zinc-blende SiGe, (110) facet, 9.9-Å-thick slab passivated with hydrogen by DFT (PBE) → nucleus-to-nucleus film thickness excluding hydrogen atoms 7.850 Å, shortest distance between non-H atoms 2.405 Å
Si, (110) facet, 3.8-Å-thick slab passivated with hydrogen by DFT (PBEsol) → nucleus-to-nucleus film thickness excluding hydrogen atoms 1.894 Å, shortest distance between non-H atoms 2.343 Å